crystal, space group, case, functional, result
FeMoPSb, Pm, -, GGA-PBE, length of lattice vector a 6.062 Å; cell parameter along the b axis 3.313 Å; lattice parameter c 6.267 Å; conventional unit-cell parameter β 90.14 deg
Lu3GaO6 (lutetium gallium oxide), R-3, "Pb_Ga defect (site 2 of 2), 1 out of 4", r²SCAN, length of lattice vector a 9.192 Å; lattice parameter c 10.87 Å; average of the 6 shortest interatomic distances from the doping site 2.270 Å; change in cell volume per atom 3.889 %